Calculated properties

At the DFT (r2SCAN) level, Zr4InN (#10) shows an interband ε2 (0.5 eV) of 63, an interband ε2 (0.75 eV) of 48, an interband ε2 (1 eV) of 37, an interband ε2 (1.25 eV) of 28, an interband ε2 (1.5 eV) of 25 and an interband ε2 (2 eV) of 18.
According to DFT (r2SCAN), CaYRhPd (#99) has an interband ε2 (0.5 eV) of 120, an interband ε2 (0.75 eV) of 84, an interband ε2 (1 eV) of 39, an interband ε2 (1.25 eV) of 24, an interband ε2 (1.5 eV) of 17 and an interband ε2 (2 eV) of 9.7.
At the DFT (r2SCAN) level, Zr6CN (#163) shows an interband ε2 (3 eV) of 11 and an interband ε2 (5 eV) of 8.4.
According to DFT (r2SCAN), Hf2MnCo (#225) has an interband ε2 (0.5 eV) of 46, an interband ε2 (0.75 eV) of 44, an interband ε2 (1 eV) of 39, an interband ε2 (1.25 eV) of 32, an interband ε2 (1.5 eV) of 27 and an interband ε2 (2 eV) of 19.
At the DFT (r2SCAN) level, La2Pd9Sn4 (#164) shows an interband ε2 (0.5 eV) of 88, an interband ε2 (0.75 eV) of 47, an interband ε2 (1 eV) of 42, an interband ε2 (1.25 eV) of 24, an interband ε2 (1.5 eV) of 14 and an interband ε2 (2 eV) of 8.0.
At the DFT (r2SCAN) level, SrPdSnSi2 (#107) shows an interband ε2 (3 eV) of 16 and an interband ε2 (5 eV) of 6.8.
At the DFT (r2SCAN) level, Ni8Si2As (#71) shows an interband ε2 (0.5 eV) of 88, an interband ε2 (0.75 eV) of 66, an interband ε2 (1 eV) of 42, an interband ε2 (1.25 eV) of 38, an interband ε2 (1.5 eV) of 29 and an interband ε2 (2 eV) of 16.
At the DFT (r2SCAN) level, CuZnS2 (#115) shows an interband ε2 (0.5 eV) of 28, an interband ε2 (0.75 eV) of 15, an interband ε2 (1 eV) of 6.2, an interband ε2 (1.25 eV) of 2.4, an interband ε2 (1.5 eV) of 0.88 and an interband ε2 (2 eV) of 0.86.
According to DFT (r2SCAN), Pt2Zn3Sn2 (#194) has an interband ε2 (3 eV) of 13 and an interband ε2 (5 eV) of 7.0.
At the DFT (r2SCAN) level, Gd2PdSi3 (P6/mmm) shows an interband ε2 (0.5 eV) of 24, an interband ε2 (0.75 eV) of 16, an interband ε2 (1 eV) of 16, an interband ε2 (1.25 eV) of 17, an interband ε2 (1.5 eV) of 18 and an interband ε2 (2 eV) of 21.
At the DFT (r2SCAN) level, Ca3In4Sn (#63) shows an interband ε2 (3 eV) of 15 and an interband ε2 (5 eV) of 4.5.
At the DFT (r2SCAN) level, CaIr2Zn4 (#139) shows an interband ε2 (0.5 eV) of 112, an interband ε2 (0.75 eV) of 52, an interband ε2 (1 eV) of 34, an interband ε2 (1.25 eV) of 20, an interband ε2 (1.5 eV) of 10 and an interband ε2 (2 eV) of 7.8.
At the DFT (r2SCAN) level, SrAu5Zn2 (Immm) shows an interband ε2 (3 eV) of 5.3 and an interband ε2 (5 eV) of 4.5.
According to DFT (r2SCAN), Y3Sc3ReTe2 (#189) has an interband ε2 (0.5 eV) of 55, an interband ε2 (0.75 eV) of 29, an interband ε2 (1 eV) of 29, an interband ε2 (1.25 eV) of 26, an interband ε2 (1.5 eV) of 17 and an interband ε2 (2 eV) of 18.
At the DFT (r2SCAN) level, WRh5Pt6 (Immm) shows an interband ε2 (0.5 eV) of 219, an interband ε2 (0.75 eV) of 118, an interband ε2 (1 eV) of 76, an interband ε2 (1.25 eV) of 62, an interband ε2 (1.5 eV) of 49 and an interband ε2 (2 eV) of 35.
At the DFT (r2SCAN) level, TbReB4 (#55) shows an interband ε2 (3 eV) of 13 and an interband ε2 (5 eV) of 11.